1T-Nb2CS2 by GGA-PBEsol -> superconducting coherence length in the clean limit 478 nm, λ × mean-squared phonon energy 512 meV², superconducting gap variation over the Fermi surface 45 %, defect-free London length λL 64 nm, ωln 23.9 meV
A15 Mo3Os by GGA-PBEsol -> superconducting coherence length in the clean limit 13 nm, λ × mean-squared phonon energy 392 meV², superconducting gap variation over the Fermi surface 28 %, defect-free London length λL 57 nm, ωln 14.3 meV
NaPd3Sb2 (P6mm) by GGA-PBEsol -> superconducting coherence length in the clean limit 526 nm, λ × mean-squared phonon energy 70 meV², superconducting gap variation over the Fermi surface 64 %, defect-free London length λL 52 nm, ωln 9.2 meV
Zr2Sb (I4/mmm) by GGA-PBEsol -> superconducting coherence length in the clean limit 196 nm, λ × mean-squared phonon energy 178 meV², superconducting gap variation over the Fermi surface 50 %, defect-free London length λL 67 nm, ωln 14.1 meV
Zr6CO2 (P-31m) by GGA-PBEsol -> superconducting coherence length in the clean limit 10 nm, λ × mean-squared phonon energy 777 meV², superconducting gap variation over the Fermi surface 17 %, defect-free London length λL 99 nm, ωln 20.4 meV
LiCePd2P2 (P-3m1) by GGA-PBEsol -> superconducting coherence length in the clean limit 237 nm, λ × mean-squared phonon energy 172 meV², superconducting gap variation over the Fermi surface 97 %, defect-free London length λL 99 nm, ωln 12.6 meV
InTaS2 (P-6m2) by GGA-PBEsol -> superconducting coherence length in the clean limit 1378 nm, λ × mean-squared phonon energy 176 meV², defect-free London length λL 68 nm, ωln 10.6 meV
BaPdSb (P-6m2) by GGA-PBEsol -> superconducting coherence length in the clean limit 733 nm, λ × mean-squared phonon energy 52 meV², defect-free London length λL 59 nm, ωln 8.2 meV
CaC2-type YC2 by GGA-PBEsol -> superconducting coherence length in the clean limit 351 nm, λ × mean-squared phonon energy 1111 meV², superconducting gap variation over the Fermi surface 25 %, defect-free London length λL 35 nm, ωln 25.5 meV
B2 MgTl by GGA-PBEsol -> superconducting coherence length in the clean limit 642 nm, λ × mean-squared phonon energy 70 meV², superconducting gap variation over the Fermi surface 32 %, defect-free London length λL 29 nm, ωln 6.1 meV, depairing current density Jd of the defect-free crystal 19 MA/cm²
CaCu5-type LaCu5 by GGA-PBEsol -> superconducting coherence length in the clean limit 1174 nm, λ × mean-squared phonon energy 84 meV², defect-free London length λL 48 nm, ωln 10.8 meV